Calculated properties

non-crystalline InGaZnO<sub>4</sub>, O atom (bonded to 2 Ga and 1 Zn; 3.54 Å from the defect) at interstitial H (charge -1; as a hydroxyl; nearest metals Ga at 2.5 Å, Ga at 2.5 Å, Zn at 2.6 Å, Zn at 3.0 Å and In at 3.3 Å) / HSE06 on r2SCAN geometries (remark: such values missed their lab check; a learned potential made the glass; it may ionize in a larger cell; metals trap two of the electrons, and in HSE06 such forms are almost never as stable as charge +1; includes a lasting rearrangement of the glass) / NQCC C_Q for ¹⁷O: 5.80 MHz